Compound  Case  Functional  Remark  Mean static electronic polarizability volume α′ [Å3]
gaseous SiMe3(OH)  name: hydroxytrimethylsilane  ωB97M-V without VV10//ωB97X-D3(BJ)  not checked against measurements  10.2
gaseous GeMe3(OPh)  name: trimethyl(phenoxy)germane  ωB97M-V without VV10//ωB97X-D3(BJ)  not checked against measurements  20.8
gaseous ScFCl2  name: dichlorofluoroscandium  ωB97M-V without VV10//ωB97X-D3(BJ)  not checked against measurements  8.83
gaseous SiCl(OSiH3)  name: chloro(siloxo)silicon  ωB97M-V without VV10//ωB97X-D3(BJ)  not checked against measurements  10.6